DFT results

## Cd4Mg3ZnTe8 (space group #119), under 1 GPa pressure
mBJ results
me*: 0.19 m0

## ordered CdSe0.8Te0.2 (space group #119)
LDA results
me*: 0.05 m0

## TlGaSSe (space group P3m1)
r2SCAN+D3(BJ)-ATM results
remark: doubtful: the gap is so narrow that the bands may be inverted
me*: 0.07 m0

## cubic perovskite caesium lead chloride
r2SCAN+D3(BJ) results
me*: 0.28 m0

## Ba2YInSe5 (space group #36), (001) in-plane biaxial strain of -0.5%
r²SCAN results
me*: 0.25 m0

## TiSiC2 (space group #186)
GGA-PBEsol results
me*: 0.66 m0

## cadmium aluminum oxide (CdAl2O4) (space group #227), with the lattice vectors of ZnAl2O4
r2SCAN+D3(BJ) results
me*: 0.38 m0

## Ga2AlP2As (space group #156), (0001) in-plane biaxial strain of -2.4%
GGA-PBE results
me*: 0.35 m0

## PbSi5N8 (space group #6)
GLLB-SC results
me*: 0.58 m0

## α-PbO2-type titanium(IV) oxide, (100) in-plane biaxial strain of +1.5%
GFN1-xTB (tight binding) results
remark: doubtful
me*: 4.47 m0
observed: unstrained TiO2 (anatase, I41/amd): electron mass = 1 m_e (single crystal)

## ScBiAl2O6 (space group #146)
GGA-PBEsol results
me*: 0.82 m0

## LaScB2O6 (space group R-3), +1.5% uniaxial strain along [11-20]
r²SCAN results
remark: doubtful
me*: 3.31 m0

## sodium manganese(III) oxide (NaMnO2) (space group #2)
TPSS results
remark: doubtful
me*: 2.06 m0

## CaAl2HfO6 (space group #123), with the lattice vectors of SrAl2HfO6
GGA-PBEsol results
me*: 0.57 m0

## Na2Zn2O3 (space group #96), (100) biaxial strain, ε∥ = +2%, ε⊥ = 0
GGA-PBEsol results
me*: 0.23 m0

## LaYAl2O6 (space group #123), under 7.5 GPa pressure
GGA-PBE results
me*: 0.51 m0

## WCrSe4 (space group #187)
LDA results
me*: 1.39 m0

## AlB3P4 (space group #187)
LDA results
me*: 0.30 m0

## HfS2 (space group Pca21)
r²SCAN results
me*: 0.83 m0

## ZnSnO2 (space group #99)
r²SCAN results
me*: 0.53 m0

## TaSbO5 (space group #47)
GGA-PBEsol results
me*: 0.41 m0

## InGaN2 (space group Cm), -1.5% uniaxial strain along [010], other dimensions held
GGA-PBEsol results
remark: doubtful: the gap is so narrow that the bands may be inverted
me*: 0.06 m0

## In3GaTe2Se2, sheet, -2% uniaxial strain in its plane, at right angles to a shortest lattice vector
GGA-PBEsol results
me*: 0.20 m0

## monoclinic LiYO2
GGA-PBEsol results
me*: 0.48 m0